Calculated properties

Task: estimate the r2SCAN+D3(BJ)+SOC result for Hg7Se2Te5 (R3m) (remark: doubtful: it includes the strain energy of another functional's geometry).
Answer: enthalpy of formation -0.21 eV/atom

Q: What does LDA give for Zr3NbCN3 (Amm2) (remark: doubtful: it includes the strain energy of another functional's geometry)?
A: The enthalpy of formation is -1.71 eV/atom.

Q: What does vdW-DF3-opt1 give for Ga2InNSb2 (Cm) (remark: doubtful: it includes the strain energy of another functional's geometry)?
A: The enthalpy of formation is 0.02 eV/atom.

Q: What does rev-vdW-DF2 give for NbTaTi2Ge2 (P-4m2)?
A: The enthalpy of formation is -0.43 eV/atom.